PBE0-D3(BJ) gives the gas-phase reaction GeH3(OMe) → GeH2 + MeOH (remark: not checked against measurements) a ΔH‡ (298 K), one step of 223.4 kJ mol⁻¹ and an entropy of activation at 298 K and 1 bar (one step) of 3 J/(mol K). r²SCAN-D4//ωB97X-D3(BJ) gives the gas-phase ion-pair formation e⁻ + IrOF4 → IrF4⁻ + O⁺ + e⁻ (remark: not checked against measurements) a thermochemical onset at 0 K of 12.90 eV. r2SCAN gives an O atom (bonded to 1 In, 1 Ga and 2 Zn; 3.55 Å from the defect) at interstitial H (charge -1; as a hydroxyl; nearest metals Ga at 2.5 Å, Ga at 2.6 Å, Zn at 2.7 Å, Zn at 2.7 Å and Zn at 3.0 Å) in In-Ga-Zn oxide (amorphous, 2:1:2 metal atomic ratio) (remark: not checked against measurements; a learned potential made the glass; it may ionize in a larger cell; metals trap two of the electrons, and in HSE06 such forms are almost never as stable as charge +1; includes a lasting rearrangement of the glass; without the cell's charged background, about 0.2 eV higher per unit of positive charge; with the core hole its sign may differ) an initial-state O 1s core-level binding energy shift relative to the O average in the defect-free film of 0.75 eV and an O 1s binding energy shift without final-state effects, relative to the same atom in the absence of the defect of -0.09 eV. HSE06 ΔSCF on r²SCAN geometries predicts that F on the O site (F_O) in tetragonal SrTiO3 (I4/mcm) (charge +1, on the O site with 2 Ti at 1.96 Å and 4 Sr at 2.67 to 2.85 Å, atom: O with 2 Ti at 1.81 to 2.02 Å and 4 Sr at 2.68 to 2.91 Å, 3.9 Å from the defect) (remark: such values missed their lab check) has an O 1s binding energy shift with respect to the corresponding site in the pristine bulk of 0.52 eV and an O 1s core-level binding energy shift relative to the average over O sites in the perfect crystal of 0.51 eV. CCSD(T)//PBE0-D3(BJ) predicts that the gas-phase reaction BiH2(nPr) → BiH + C3H8 (remark: not checked against measurements; spin-orbit coupling is treated only roughly) has a 298 K reaction enthalpy of -21.7 kJ mol⁻¹. r2SCAN predicts that an O atom (bonded to 2 In and 1 Ga; 3.64 Å from the defect) at interstitial H (charge +1; as a hydroxyl; nearest metals In at 2.6 Å, In at 2.6 Å, Zn at 2.8 Å, Ga at 3.0 Å and Ga at 3.0 Å) in amorphous InGaZnO4 of low density (5.53 g/cm³) (remark: not checked against measurements; a learned potential made the glass; without the cell's charged background, about 0.2 eV higher per unit of positive charge; with the core hole its sign may differ) has an initial-state O 1s core-level binding energy shift relative to the O average in the defect-free film of 0.13 eV and an O 1s binding energy shift without final-state effects, relative to the same atom in the absence of the defect of -0.02 eV. r²SCAN+rVV10 gives polar orthorhombic (Pca21) ZrO2 with uncompensated vacancies on 6.25% of the O sites (stress-free, Zr32O60 cell, uniform polarization reversal with oxygen crossing the cation planes, through Pbcm) (remark: not checked against measurements) a ferroelectric switching barrier of 83.8 meV per formula unit, a reaction energy of polarization switching, E_final − E_initial, without dopant rearrangement of 3.1 meV per formula unit and a ½ΔP on switching, c-axis component of 62.3 μC/cm2. r²SCAN+rVV10//rev-vdW-DF2 gives CH3CH(C)NCHCNCCH* dissociation into CH3CH(C)NCHCNC* and CH* on Ni(111) (remark: not checked against measurements) a reaction energy for separately adsorbed reactants and products of -0.18 eV. PBEsol on r²SCAN+rVV10 geometries predicts that rutile TiO2 with 1 Al for Ti and 1 interstitial H in 8 formula units (lowest arrangement found, (001) film at +2% biaxial strain, space group P1, the ideal rutile cell's axes a ≤ b) (remark: this method missed its lab check) has an electronic contribution to the permittivity along a of 6.13, a bb component of the electronic dielectric tensor of 6.23 and an optical dielectric constant along the c axis of 7.43. scalar-relativistic PBE0 predicts that a two-atom system of uncharged Mg and Mo in free space (lowest-lying state found, central collision (b = 0), energy in the centre-of-mass frame) (remark: not checked against measurements) has an internuclear separation at closest approach for E = 1000 eV of 0.501 Å and an internuclear separation at closest approach for E = 3000 eV of 0.3297 Å. RPBE//r²SCAN+rVV10 predicts that the reaction HBpin → B(pin)* + H* (HBpin = pinacolborane) on bare W(110) slab (in-plane cell area 1.13 nm²) (remark: r2SCAN+rVV10 missed its lab check on barriers) has an activation energy from the adsorbed state of 0.08 eV and a transition-state energy relative to the separated reactants of -0.31 eV. RPBE//PBE0-D3(BJ) gives the gas-phase reaction NbH3Cp2 → NbH2Cp2 + H (remark: not checked against measurements) a ΔH_r(T = 298 K) of 235.7 kJ mol⁻¹. HSE06 on r²SCAN geometries gives an O atom (neighbours Ga at 2.04 Å (which has 5 O), In at 2.16 Å (4 O), In at 2.17 Å (7 O), In at 2.32 Å (6 O); 2.62 Å from the defect) at an O vacancy (charge +1; the missing O was bonded to 3 In and 1 Zn; nearest metals In at 1.9 Å, Zn at 2.2 Å, In at 2.3 Å, In at 2.4 Å and Ga at 3.3 Å) in In-Ga-Zn oxide (amorphous, 2:1:1 metal atomic ratio) (remark: a learned potential made the glass; this form is never the stable one in HSE06) a l = 0 component of the spin population in the atom's PAW augmentation sphere of 0.010 electrons and a p-orbital spin population in the atom's PAW sphere of 0.093 electrons. r2SCAN predicts that Tc at an interstitial site (Tc_i) in Si (μ_tot(q = 0) = 1 μB, μ_tot(q = -1) = 2 μB) (remark: such values missed their lab check) has a full width at half maximum of the emission band at 0 K for electron capture at charge 0 of 0.05 eV and a PL FWHM (0 K, hole capture, initial charge -1) of 0.05 eV. r²SCAN+rVV10 predicts that the polar Pca2₁ phase of Hf0.5Zr0.5O2 with 6.25 cat.% Ba and 12.5 cat.% Ta (no applied stress, random alloy modelled by one Hf13Zr13Ta4Ba2O64 SQS, single-domain, axis convention: 1 the longest axis, 3 parallel to P on the fluorite-referenced branch) (remark: not checked against measurements) has a stiffness tensor element c11 of 325 GPa, a stiffness tensor element c22 of 346 GPa, a stiffness tensor element c33 of 334 GPa, a stiffness tensor element c23 of 118 GPa, a stiffness tensor element c13 of 97 GPa and a stiffness tensor element c12 of 129 GPa. rev-vdW-DF2 predicts that NH2 on the (111) surface of rhodium precovered with 7.9 NH species per nm² (slab cell with a surface area of 1.01 nm²) (remark: the layer rearranges into a higher form than its reference, and a lower one may exist) has a net Bader charge of the adsorbate of -0.28 e, a ΔΦ_ads of -0.19 eV and an upper end of the adsorbate's harmonic vibrational spectrum of 3427 cm^-1.